With LDA on r²SCAN+rVV10 geometries, we obtain for a substrate-free HfO<sub>2</sub> film with a thickness of 8 cation layers, cut parallel to the (011) plane of the polar Pca21 crystal (polar axis c, with 3 × (O replaced by 2 F) on each face per 37 Å² cell) (remark: not checked against measurements; includes the effect of the field from its faces' net charge) a formation energy relative to bulk monoclinic P21/c and gas-phase HF and H<sub>2</sub>O at 0 K of -178.1 meV per cation.

Calculations on the band of the antisymmetric N-H stretch of weakly hydrogen-bonded NH2 bonded to Si (one mode per cell) at the reacting site after the step N-H* + Si(nPr)(OMe)3 → N-Si(nPr)(OMe)2* + MeOH on β-phase Si<sub>3</sub>N<sub>4</sub> (0001) surface with areal densities of 6.0 NH<sub>2</sub>/nm² and 6.0 NH/nm² (1.5 nm² cell) with r²SCAN+rVV10 (remark: such values missed their lab check in r2SCAN+rVV10; the product may have lower forms; rough for a hydrogen-bonded group) yield an anharmonic wavenumber estimated from a Morse potential of 3435 cm^-1.

Calculations on the reaction Br(g) → Br(surface) on initially bare InP(110), after adsorbing 2.7 Br per nm² (1.47 nm² cell) with rev-vdW-DF2//r²SCAN+rVV10 (remark: r2SCAN+rVV10 missed its lab check on metals; a rebuilt layer, which a real surface needn't reach) yield an integral reaction energy at this coverage, averaged from zero coverage of -2.89 eV.

With transition-state theory on RPBE with r²SCAN+rVV10's prefactor, we obtain for a single W atom adsorbed on the Cu(100) surface at 1/4 ML C coverage (remark: not checked against measurements; a lower site may have been missed; the adatom is metastable, as it's lower once it enters or rearranges the surface; functionals disagree on its spin; the added element's arrangement is assumed) a k<sub>hop</sub> per path along the easiest direction (T = 25 °C) of 22 s⁻¹, a k<sub>hop</sub> per path along the easiest direction (T = 100 °C) of 3700 s⁻¹, a k<sub>hop</sub> per path along the easiest direction (T = 250 °C) of 1.3e+06 s⁻¹ and a k<sub>hop</sub> per path along the easiest direction (T = 400 °C) of 3.2e+07 s⁻¹.

Calculations on rock salt ZnS with Mg on 16.7% of the cation sites (stress-free, one quasi-random Zn40Mg8S48 cell) with HSE06 on r²SCAN+rVV10 geometries (remark: the same calculation in r2SCAN+rVV10 missed its lab check) yield an energy relative to the wurtzite phase of 517.6 meV per formula unit.

Calculations on Sn on Zn's site in ZnTe (space group F-43m) (in its lowest form at each charge) with DFT-HSE06 (remark: not checked against measurements) yield a (+1/+2) double donor level above the valence band of 0.72 eV, a pressure coefficient of the energy separation from the VBM up to the (+2/+1) level of 0 meV/GPa and a rate of change with pressure of E<sub>C</sub> − E<sub>T</sub> for the (+2/+1) level of 110 meV/GPa.

With HSE06 on r²SCAN geometries, we obtain for a Ga atom (neighbours O at 1.81, 1.88, 1.90 and 2.16 Å; nearest metal Zn at 2.98 Å; 2.13 Å from the defect) at an O vacancy with one H 3.5 Å away (charge 0; as H on metal; the missing O was bonded to 1 In, 1 Ga and 2 Zn; the metals nearest to the vacant site are Zn at 1.6 Å, Ga at 2.1 Å, Zn at 2.2 Å, Zn at 2.2 Å and Zn at 3.6 Å) in InGaZnO<sub>4</sub> in the amorphous phase (remark: a learned potential made the glass; this form is never the stable one in HSE06) an atomic s spin population ρ<sub>s</sub> in the PAW sphere of 0.013 electrons, a p-orbital spin population in the atom's PAW sphere of 0.045 electrons and a d-projected spin population within the atomic PAW sphere of 0.015 electrons.

With DFT-r2SCAN, we obtain for an O atom (bonded to 3 In and 1 Ga at 1.91 to 2.52 Å) in amorphous InGaO_x (In/Ga = 3/1) (defect-free, quenched sample 8) (remark: such values missed their lab check; a learned potential made the glass) an oxygen-17 quadrupolar coupling C_Q of -1.92 MHz and an electric-field-gradient (EFG) asymmetry η of 0.61.

With RPBE, we obtain for a single Cu adatom on Al(111) with Zn in a quarter of its top layer (remark: not checked against measurements; the added element's arrangement is assumed) an activation energy for adatom hopping along the easiest direction of 0.148 eV and an energy barrier for the exchange mechanism with a surface atom of 0.182 eV.

With DFT-PBEsol, we obtain for the band of the Ti-O stretch of O bonded to Hf and two Ti (mixed with the symmetric Hf-O stretch of O bonded to Hf and two Ti; one mode per cell) at the reacting site after the step HfCl4 → HfCl3* + Cl* on anatase TiO<sub>2</sub>(101), bare (1.2 nm² cell) (remark: such values missed their lab check in r2SCAN+rVV10; the product may have lower forms) a harm. freq. of 670 cm^-1.

Calculations on the reaction 1/2 Cl2(g) → Cl(surface) on initially clean Rh(111) after adsorption of 12.1 Cl atoms per nm² (0.75 nm² cell) with RPBE//r²SCAN+rVV10 (remark: r2SCAN+rVV10 missed its lab check; a rebuilt layer, which a real surface needn't reach; r2SCAN+rVV10's magnetism here may be an artefact) yield an integral reaction energy at this coverage, averaged from zero coverage of -0.94 eV and an interval-averaged reaction energy (coverage from 8.0/nm² to the current coverage) of -0.41 eV.

With DFT-HSE06, we obtain for N on O's site in amorphous Ga-Zn oxide (Ga:Zn = 1:1) (at an O site originally bonded to Ga at 1.85 Å, Ga at 1.89 Å, Zn at 1.97 Å) (remark: a learned potential made the glass; not checked against measurements, and a related check on crystals missed; one site in one model; includes a lasting rearrangement of the glass) a (−1/+1) transition level above the valence band of 1.17 eV.

With transition-state theory on r²SCAN+rVV10, we obtain for the reaction Si-O + NH3 → Si-NH2 + H-O of one molecule with one Si-O bond in Y<sub>2</sub>Si<sub>2</sub>O<sub>7</sub> glass (at one 1.64 Å bond picked as typical, with the attacked Si bonded to 4 O, and the leaving O to 1 Si and 2 Y at angles of 121° and 128° to the bond) (remark: not checked against measurements; a learned potential made the glass; other bonds change too; may be several orders of magnitude too high; the search is unsure in glasses with a metal; the highest of 4 saddles; the H passes by way of another atom; rough, as the saddle's unstable mode wasn't resolved; a higher saddle may lie on the way; no tunnelling or back reaction) a log10 of the reaction rate per bond in s⁻¹ at 25 °C, in equilibrium with the gas at 1 bar of -37.9.

With DFT (LDA), we obtain for Pca2₁ HfO<sub>2</sub> with Sr on 3.12% and Mo on 3.12% of the cation sites (stress-free, one quasi-random Hf30SrMoO64 cell, uniform polarization reversal through the tetragonal structure) (remark: not checked against measurements) a polarisation switching barrier of 54.9 meV per formula unit, an energy of the polarization-reversed state with respect to the starting state, for a fixed dopant arrangement of -6.5 meV per formula unit and a switched charge density along c divided by two (P<sub>s</sub>) of 56.2 μC cm⁻².

Calculations on (100) cleavage through a layer of interstitial H in cubic Ir (iridium) (space group Fm-3m) (13.54 H per nm² or 1 per primitive cell of the plane, neutral cell, cut between atomic planes 1.92 Å apart) with DFT-r2SCAN yield a tensile stress across the cleavage plane when rigidly opened by 0.25 Å of 18.5 GPa, a tensile stress across the cleavage plane when rigidly opened by 0.45 Å of 21.6 GPa, a tensile stress across the cleavage plane when rigidly opened by 0.65 Å of 19.1 GPa, a tensile stress across the cleavage plane when rigidly opened by 0.9 Å of 14.0 GPa, a tensile stress across the cleavage plane when rigidly opened by 1.4 Å of 6.03 GPa and a tensile stress across the cleavage plane when rigidly opened by 2.2 Å of 2.03 GPa.

Calculations on rs-CaO (16-f.u. supercell, 4 Ca replaced with Zn) (one quasi-random cell, stress-free, space group P1) with DFT-PBEsol (remark: not checked against measurements; functionals give different space groups) yield a computed energy gap of 3.0 eV.

With RPBE at r²SCAN's lattice, we obtain for the complex formed by substitutional B on the Si site and substitutional Ga on the Si site (B<sub>Si</sub>–Ga<sub>Si</sub>) in 4H-silicon carbide (4H polytype, charge -1, C1 symmetry, local vibrational mode: the highest of 3, in a phonon gap) (remark: its lab check passed, but had no case like this) a harmonic vibrational frequency (96-site supercell, single k-point) of 693 cm^-1.

With TASK on r²SCAN geometries, we obtain for Se-doped InSb (F-43m, 9.0×10²⁰ cm⁻³, 6.25% of Sb sites substituted) (periodic array of neutral dopants, at the undoped r2SCAN+rVV10 lattice, no spin-orbit coupling) (remark: the same calculation in HSE06 missed its lab check; the sampled k-points may miss some valleys) an optical effective mass of electrons m*<sub>opt</sub> of 0.228 m_0 and a bare plasma frequency ω<sub>p</sub> of 2.33 eV.

With r²SCAN-D4/SMD//B3LYP-D4 with no outer waters, we obtain for the aqueous equilibrium [Hf(OH)6]²⁻ + C6H5NO2 ⇌ [Hf(C6H4NO2)(OH)5]²⁻ + H2O (ligand, in any protonation state: picolinate) (remark: not checked against measurements, and ωB97M-V/SMD's mean absolute error on binding constants is 9.3 log units) a decimal logarithm of the equilibrium constant K at 25 °C of 6.0.

Calculations on the reaction Mo((CH3)3CN)2* → Mo((CH3)3CN)* + (CH3)3CN* on Si-terminated Mo5Si3(110) with r²SCAN+rVV10//rev-vdW-DF2 (remark: this method puts whole depositions too far uphill) yield a ΔE of reaction with adsorbates at infinite separation of -0.27 eV.

Calculations on O interstitial near SiO<sub>2</sub> on both polar faces of GaN (3.0 Å into the GaN from interface 1, the Ga face, (0001), of GaN against SiO2, bonded to 4 Ga at charge +2, bonded to 3 Ga + 1 N at charge 0) with DFT-HSE06 (remark: one site in one model; includes a wider rearrangement of the stack; the defect moves or rebonds away from this site; this method missed its lab check) yield a thermodynamic transition level ε(+1/0) relative to the valence band maximum of amorphous SiO<sub>2</sub> of 3.36 eV and an E<sub>CBM</sub>(a-SiO<sub>2</sub>) − ε(+1/0) of 4.12 eV.

With PBEsol ΔSCF on r²SCAN+rVV10 geometries, we obtain for a Hf atom (bonded to 4 Cl, and to 2 Ta of the surface) of intact adsorbed HfCl4 on bare Ta(110) (coverage 0.81 per nm²) (remark: not checked against measurements; partly dissociated, with a bond stretched by over 18%; less sure for a transition metal in a compound) a work-function-corrected Hf 4f7/2 binding energy shift vs. Hf with 4 bonded Cl neighbours in HfCl<sub>4</sub> vapour (Φ of the adsorbate-free surface added) of -3.98 eV.

With LC-ωPBE-D3(BJ)/SMD//B3LYP-D4, we obtain for aq. HO<sub>2</sub>⁻ oxidation of SiH(SiH<sub>3</sub>)<sub>2</sub>-SiH<sub>3</sub> (Si-Si bond, Si cluster model) (6 further explicit waters, etchant at 1 mol/L, multistep oxidation) (remark: this method missed its lab check; the change with temperature is unreliable) a base-10 logarithm of the per-bond Eyring rate in s⁻¹ at 80 °C and an etchant concentration of 1 mol L⁻¹ of -2.6.

Calculations on an O atom (bonded to 3 Ga; 3.51 Å from the defect) at an O vacancy (charge 0; the missing O was bonded to 1 In and 2 Ga; nearest metals Ga at 1.5 Å, In at 1.9 Å, Ga at 2.4 Å, Ga at 3.3 Å and Ga at 3.7 Å) in amorphous multicomponent oxide with In, Ga and Zn cations in a mole ratio of 2:3:1 with LAK on r²SCAN geometries (remark: such values missed their lab check; a learned potential made the glass) yield an oxygen-17 quadrupolar coupling C_Q of 4.83 MHz.